First-principles data

Formula & Symmetry & System & Theory & Result \\
\hline
InBNP & P3m1, trigonal & at p = 4 GPa & r2SCAN & calculated E_g 0.15 eV \\
α-quartz silicon(IV) oxide & P3121, trigonal & +2% biaxial strain in (0001), no Poisson relaxation & PET-OMat-S+D3(BJ) (machine-learned potential) & strain energy 3.102 meV per atom; mean in-plane normal stress in the tension-positive convention 1.931 GPa \\
Fe2PtNi & P2/m & - & PBEsol & density of electronic states g(E) within roughly 0.2 eV on either side of the Fermi level 0.858 states/eV per atom; average v_F 3.182 10⁵ m/s; spin polarization ratio near the Fermi energy -46.69 %; largest on-site spin moment 2.754 Bohr magnetons \\
Mn4Ga5Sn & P4/m, tetragonal & - & PBE & length of lattice vector a 6.366 Å; lattice parameter c 3.775 Å \\